DFT results

With DFT-r2SCAN, we obtain for WMo5 (space group C2/m) a G-modulus of 133 GPa, a Young's modulus of 345 GPa, a lateral contraction ratio ν of 0.30, a ρ of 11.7 g/cm^3, a bulk modulus under hydrostatic loading of 281 GPa and a universal anisotropy index A^U of 0.20.
Calculations on monoclinic MgSe4Tl2U (space group P2/m, No. 10) with r2SCAN+rVV10 yield a Vzz(Mg) of -0.21 ×10²¹ V/m², an EFG asymmetry parameter η at the Mg site of 0.28, a magnitude of CQ(Mg) of 1.03 MHz and a highest nuclear quadrupole resonance frequency of magnesium of 0.305 MHz.
Calculations on rhombohedral Ce3GeS8Tl3 (space group R-3m, No. 166) with r2SCAN+rVV10 yield a μ0M of 0.028 T and a spin polarisation P(EF) of 100 %.
Calculations on trigonal Al4Ge6La3 (space group P-3m1, No. 164) with DFT-r2SCAN yield an imaginary part of the dielectric constant due to interband transitions at 3 eV of 16 and an imaginary part of the dielectric constant due to interband transitions at 5 eV of 9.4.
With DFT-r2SCAN, we obtain for tetragonal Ca2GaRh3Si4 (space group P-4m2, No. 115) a position of the reflectivity dip of 460 nm and a reflectance R(λ_dip) of 40 %.
Calculations on tetragonal Al3Au4CuSr2 (space group P-4m2, No. 115) with DFT-r2SCAN yield a copper 3d occupation number per atom of 9.8, a centroid of the occupied Cu 3d PDOS (EF = 0) of -2.44 eV, a gold 5d occupation number per atom of 9.7, a centroid of the occupied Au 5d PDOS (EF = 0) of -5.27 eV, an aluminum 3p occupation number per atom of 2.6 and a centroid of the occupied Al 3p PDOS (EF = 0) of -2.98 eV.
With r2SCAN+U, we obtain for Ba2YMoO6 (space group I4/mmm) a barium 5p occupation number per atom of 5.9, a DOS-weighted average of E − E_VBM over occupied Ba 5p states of -12.49 eV, an yttrium 4d occupation number per atom of 1.3, a DOS-weighted average of E − E_VBM over occupied Y 4d states of -3.96 eV, a molybdenum 4d occupation number per atom of 3.4 and a DOS-weighted average of E − E_VBM over occupied Mo 4d states of -4.95 eV.
With DFT-r2SCAN, we obtain for Rb5KF6 (space group C2/m) an atomic volume of 21.8 Å^3/atom.
With DFT-r2SCAN, we obtain for orthorhombic PtRhRu2 (space group Pmma, No. 51) a ruthenium 4d occupation number per atom of 7.1, a centroid of the occupied Ru 4d PDOS (EF = 0) of -3.20 eV, a rhodium 4d occupation number per atom of 8.2, a centroid of the occupied Rh 4d PDOS (EF = 0) of -2.88 eV, a platinum 5d occupation number per atom of 8.8 and a centroid of the occupied Pt 5d PDOS (EF = 0) of -3.96 eV.
Calculations on orthorhombic Al3Mn3V2 (space group Immm, No. 71) with DFT-r2SCAN yield a NN V–Mn separation of 2.55 Å and a NN Mn–Al separation of 2.62 Å.
With r2SCAN+rVV10, we obtain for monoclinic B2F8Ge (space group C2, No. 5) an effective hole mass for density of states calculations of 11 m_e, a valence band effective density of states Nv at 300 K of 9.5e+20 cm^-3 and an energy separation ΔE to the next valence band of 1.03 eV.
With DFT-r2SCAN, we obtain for cubic Ga4Re (space group Im-3m, No. 229) a real part of the relative permittivity at 633 nm of 11 and an imaginary dielectric function ε2(633 nm) of 0.57.
With DFT-r2SCAN, we obtain for Cu2Cd Laves phase (space group P63/mmc) a D(EF) of 0.33 per eV per atom.
Calculations on monoclinic InK2P2S7 (space group C2/m, No. 12) with r2SCAN+rVV10 (remark: elastically unstable) yield a stiffness coefficient c44 of -1.5 GPa, a stiffness coefficient c55 of 11.7 GPa, a stiffness coefficient c66 of 5.6 GPa, a stiffness coefficient c15 of -2.0 GPa, a stiffness coefficient c25 of 1.6 GPa and a stiffness coefficient c35 of -0.1 GPa.
With r2SCAN+U, we obtain for orthorhombic Ba3F9Fe (space group Pnma, No. 62) an atomic volume of 16.5 Å^3/atom.
With DFT-r2SCAN, we obtain for orthorhombic CaF7TlZr (space group Cmcm, No. 63) a Bader partial charge averaged over Tl sites of 0.92 e, a Bader partial charge averaged over Ca sites of 1.70 e, a Bader partial charge averaged over Zr sites of 2.89 e and a Bader partial charge averaged over F sites of -0.79 e.
With DFT-HSE06, we obtain for monoclinic AsK2S3 (space group C2/m, No. 12) a computed Eg of 3.03 eV.
Calculations on orthorhombic CaPd6Y5 (space group Immm, No. 71) with DFT-r2SCAN yield an unscreened free-electron (Drude) plasma energy of 5.28 eV, a lowest principal unscreened plasma frequency of 4.93 eV, a ħω of the lowest plasmon of 10.20 eV, a localized surface plasmon resonance quality factor −ε1/ε2 at 633 nm of 0.88, an αs (opaque sample) of 38 % and a luminous transmittance of a 10 nm thick film of 50 %.
Calculations on orthorhombic AsPd8V2 (space group Immm, No. 71) with DFT-r2SCAN yield a largest sphere-integrated spin magnetisation of 1.81 Bohr magnetons.
Calculations on ferroelectric CsH2O4P with DFT-r2SCAN yield a band-gap shift per unit pressure of 206 meV/GPa, a computed hydrostatic deformation potential of the gap (dE_g/dlnV) of -4.32 eV, a computed dE_g^dir/d ln V of -4.55 eV and a bulk modulus under hydrostatic loading of 20.9 GPa.
Calculations on trigonal O2SeTm2 (space group P-3m1, No. 164) with DFT-r2SCAN yield a Bader partial charge averaged over Tm sites of 2.10 e, a Bader partial charge averaged over O sites of -1.43 e and a Bader partial charge averaged over Se sites of -1.35 e.
Calculations on tetragonal AlBiCo2Nb2 (space group I-42d, No. 122) with DFT-r2SCAN yield a formation energy of -0.18 eV per atom.
With r2SCAN+rVV10, we obtain for orthorhombic Cs2Se3 (space group Cmc21, No. 36) a formation energy of -1.01 eV per atom.
Calculations on triclinic CsF8H2Tc (space group P-1, No. 2) with DFT-r2SCAN yield a me* at 7° from a of 42 m_e.
With r2SCAN+rVV10, we obtain for C4H6N2O (space group Fdd2) a Vzz(O) of 13.2 ×10²¹ V/m², an EFG asymmetry parameter η at the O site of 0.54, a magnitude of CQ(O) of 8.20 MHz and a highest nuclear quadrupole resonance frequency of oxygen of 2.34 MHz.
Calculations on RbCaScF6 (space group Imma) with DFT-r2SCAN yield a hole effective mass along the a axis of 3.2 m_e.
Calculations on Mn2RuAl (space group F-43m) with DFT-r2SCAN yield a Bader partial charge averaged over Mn sites of 0.32 e, a Bader partial charge averaged over Ru sites of -2.12 e and a Bader partial charge averaged over Al sites of 1.48 e.
With r2SCAN+U, we obtain for FeInGaO4 (space group Imma) a site-averaged Fe spin moment (incl. induced contributions) of 4 Bohr magnetons.
Calculations on cubic AlH6NaRb2 (space group Fm-3m, No. 225) with r2SCAN shifted to the HSE06 gap yield an E_onset (direct absorption, α = 10/μm) of 5.67 eV, a direct optical absorption coefficient α at λ = 589 nm of 0.00 per μm and a η_max of an ideal 0.5 μm thick solar cell (direct transitions only) of 0.0 %.
With DFT-r2SCAN, we obtain for rhombohedral AgMgRu2Y4 (space group R-3m, No. 166) a reflectivity for light of wavelength 450 nm of 45 %, a reflectivity for light of wavelength 550 nm of 49 %, a reflectivity for light of wavelength 633 nm of 48 % and a reflectivity for light of wavelength 650 nm of 50 %.
With r2SCAN+rVV10, we obtain for triclinic C11H18N4O5SZn (space group P-1, No. 2) a Bader partial charge averaged over N sites of -0.86 e, a Bader partial charge averaged over H sites of 0.17 e, a Bader partial charge averaged over Zn sites of 1.34 e, a Bader partial charge averaged over C sites of 0.17 e, a Bader partial charge averaged over O sites of -1.38 e and a Bader partial charge averaged over S sites of 4.06 e.
With DFT-r2SCAN, we obtain for monoclinic Ca2O5Te (space group C2/c, No. 15) a stiffness coefficient c44 of 46.4 GPa, a stiffness coefficient c55 of 91.0 GPa, a stiffness coefficient c66 of 71.9 GPa, a stiffness coefficient c15 of 4.3 GPa, a stiffness coefficient c25 of 3.5 GPa and a stiffness coefficient c35 of -21.7 GPa.